Calculated properties

| Compound | Symmetry | Functional | Result |
|---|---|---|---|
| PtGeS | Pca21 | r²SCAN | B_0 147 GPa |
| Zn2AsCl | I-42d | r²SCAN | convex hull distance ΔE_hull 36 meV per atom; atomisation energy per atom 2.40 eV per atom; crystallographic density D_x 4.30 g/cm³ |
| Ta3W5 | P4/mmm, #123 | r²SCAN | stiffness coefficient c11 457 GPa; stiffness coefficient c12 184 GPa; stiffness coefficient c13 185 GPa; stiffness coefficient c33 436 GPa; stiffness coefficient c44 102 GPa; stiffness coefficient c66 102 GPa |
| TlBiS2 | R-3m | r2SCAN+rVV10 shifted to the HSE06 gap | refractive index n (λ → ∞) 3.60; high-frequency relative permittivity 13.0; refractive index n (λ = 589 nm) 4.39; zero-frequency electronic birefringence Δn(0) 0.062; birefringence (λ = 589 nm) 0.249; photon energy hν at the 1 per micron onset of direct absorption 1.17 eV |
| Sr2RhZn | R3m | r2SCAN+rVV10 | modulus of rigidity 10.7 GPa; Young's modulus 28.4 GPa; lateral contraction ratio ν 0.33; crystallographic density D_x 4.48 g/cm³; B 24.4 GPa; Ranganathan–Ostoja-Starzewski anisotropy index 2.7 |
| ordered HfGa1.5Al0.5 | Cmmm, #65 | r²SCAN | Ga–Ga nearest-neighbor distance 2.73 angstrom; Hf–Ga nearest-neighbor distance 2.76 angstrom; Hf–Al nearest-neighbor distance 2.84 angstrom |
| Li3Mg3In2 | R3m, #160 | r²SCAN | Li–Li nearest-neighbor distance 2.86 angstrom; Li–Mg nearest-neighbor distance 2.89 angstrom; Li–In nearest-neighbor distance 2.93 angstrom; Mg–In nearest-neighbor distance 2.93 angstrom |
| SrF3 | Cmcm | r²SCAN | Bader partial charge averaged over Sr sites 1.74 e; Bader partial charge averaged over F sites -0.58 e |
| TiHg2Cd | P4/mmm | r²SCAN | g(E_F) 0.53 per eV per atom |
| calcium gallate | Ama2, #40 | HSE | calculated smallest direct gap 4.36 eV; calculated E_gap with SO coupling 4.37 eV |
| thorium sesquiselenide | Pnma, #62 | r2SCAN+rVV10 | Bader partial charge averaged over Th sites 1.89 e; Bader partial charge averaged over Se sites -1.26 e |
| Ta2Ru5SnB2 | P4/mbm, #127 | r²SCAN | ε″ (interband, 3 eV) 25; ε″ (interband, 5 eV) 15 |
| LiTlMnCl6 | P312 | r2SCAN+U+rVV10 | Mn-site V_zz -0.145 ×10²¹ V/m²; (V_xx − V_yy)/V_zz at the Mn site 0.00; absolute value of the nuclear quadrupole coupling constant of manganese 1.16 MHz; maximum manganese nuclear quadrupole resonance (NQR) frequency 0.347 MHz; Cl-site V_zz 15.5 ×10²¹ V/m²; (V_xx − V_yy)/V_zz at the Cl site 0.51 |
| Ag3VSe2S2 | Cmm2 | r2SCAN+rVV10 | number of electrons in occupied 4d states per Ag atom 9.7; centre of gravity of the occupied Ag 4d states with respect to the top of the valence band -4.18 eV; number of electrons in occupied 3d states per V atom 3.8; centre of gravity of the occupied V 3d states with respect to the top of the valence band -2.94 eV; number of electrons in occupied 4p states per Se atom 4.6; centre of gravity of the occupied Se 4p states with respect to the top of the valence band -3.05 eV |
| Cs3YTh2Se6 | C2/m, #12 | r2SCAN+rVV10 | density of states at the Fermi level with spin-orbit coupling 0.50 per eV per atom |
| Pd2ZrSi | Cmcm | r²SCAN | Pd–Si nearest-neighbor distance 2.46 angstrom; Zr–Si nearest-neighbor distance 2.75 angstrom |